We ran DFT-HSE06 on C interstitial near the nitrided SiO2/4H-SiC interface on the polar (0001) and (000-1) faces (0.4 Å into the 4H-SiC from interface 1, the Si face, (0001), of 4H-SiC against nitrided SiO2, bonded to 4 Si at charge +2, bonded to 4 Si at charge -2) (remark: one site in one model; the defect moves or rebonds away from this site; this method missed its lab check) and found that its isotropic C-13 hyperfine coupling of the atom with the most spin (charge state -1) is 58.2 MHz.